DFT results

formula & method & energy from the start [eV] \\
\hline
Si: the Si(001) surface with 1 Ge and 3 O added, and 1 Si removed, structure c1e753 & PBEsol & -0.91 \\